DFT results

scandium indium aluminum nitride Sc3In2Al2N7 [R-3m, No. 166]; HSE06 hybrid DFT; theoretical direct band gap 2.304 eV
CdSnTeO6 [P312, No. 149]; r2SCAN0; theoretical direct band gap 5.115 eV
aluminum carbide Al2C [P6_3/mmc, No. 194]; HSE06 hybrid DFT; theoretical direct band gap 1.156 eV
titanium dioxide [I4/mmm, No. 139]; r2SCAN meta-GGA; theoretical direct band gap 3.805 eV; vs experiment: TiO2 (anatase, I41/amd): smallest direct gap 3.5 eV
cesium sodium antimonide CsNa2Sb [R3m, No. 160]; SCAN0; theoretical direct band gap 1.410 eV
RbCdSbF6 [P312]; HSE06 hybrid DFT; theoretical direct band gap 5.212 eV
Ra3CaO4 [Cmmm]; r2SCAN+D4; theoretical direct band gap 1.922 eV
Ag2CdGeSe4 [I-42m, No. 121], on the lattice of Ag2CdSnSe4; HISS; theoretical direct band gap 1.134 eV